## Sc8C5 (C2/m), (31-2) surface
DFT-r2SCAN results
surface energy: 1.30 J/m2

## Bi₆Cu₅O₁₂ (P-1, No. 2)
r²SCAN+U+rVV10 results
energy of formation: -1.08 eV/atom

## CsScO₂ (P4/nmm, No. 129)
DFT-r2SCAN results
shear modulus: 25 GPa
Young's modulus: 64 GPa

## Cu₃P (P6₃/mmc, No. 194)
r²SCAN+rVV10 results
shear modulus: 25 GPa
Young's modulus: 71 GPa

## La₂SnO₅ (Pnma, No. 62)
DFT-r2SCAN results
density: 6.04 g/cm³
energy above competing phases: 47 meV/atom
cohesive energy: 6.20 eV/atom

## GdInTeO₆ (P321, No. 150)
BEEF-vdW, with faces that a learned potential relaxed and DFT didn't results
formation energy of a 5 nm particle, from slabs that a learned potential relaxed and DFT didn't: -1.789 eV per atom

## B6TeO12 (R-3)
DFT-r2SCAN results
density: 2.76 g/cm³
energy above competing phases: 27 meV/atom
cohesive energy: 6.05 eV/atom

## BeMoN₂ (R3m, No. 160)
DFT-r2SCAN results
bulk modulus: 291 GPa

## Ba2La2Cu2Ti2O11 (P4/mmm)
DFT-HSE06 results
calculated band gap: 2.66 eV

## Rb₂NaRuBr₆ (I4/m, No. 87)
r²SCAN+rVV10 results
energy of formation: -1.31 eV/atom

## BaTcO₃ (Pm-3m, No. 221)
DFT-r2SCAN results
density: 7.14 g/cm³
energy above competing phases: -69 meV/atom
cohesive energy: 5.78 eV/atom

## Pt₃InSn₅ (C2/c, No. 15)
DFT-r2SCAN results
density: 10.66 g/cm³
energy above competing phases: -4 meV/atom
cohesive energy: 4.46 eV/atom
states at Fermi level: 0.29 per eV per atom

## NaTaSe₂ (P6₃/mmc, No. 194)
DFT-r2SCAN results
shear modulus: 46 GPa
Young's modulus: 113 GPa

## MnRhB₂(001) (P2₁/c, No. 14)
DFT-r2SCAN results
surface energy: 1.71 J/m2

## ordered Na₀.₂Li₀.₈H (R-3m, No. 166)
DFT-r2SCAN results
binding energy of a hydrogen-like donor: 67.58 meV
orbital radius of a hydrogen-like donor: 8.1 Å
static permittivity that screens a point charge: 12.6

## Sr₄Sb₂Te (I-42d, No. 122)
r²SCAN+rVV10 results
bulk modulus: 36 GPa